crystal & space group & theory & result \\
\hline
rhombohedral La2Ir3Ga & R-3m, rhombohedral & r²SCAN & average Bader volume per La atom 19.1 Å3; average Bader volume per Ir atom 21.1 Å3; average Bader volume per Ga atom 13.3 Å3 \\
rhombohedral Rb2Sn(IO3)6 & R-3, rhombohedral & r²SCAN & average Bader volume per Rb atom 24.9 Å3; average Bader volume per Sn atom 9.8 Å3; average Bader volume per I atom 16.8 Å3; average Bader volume per O atom 15.7 Å3 \\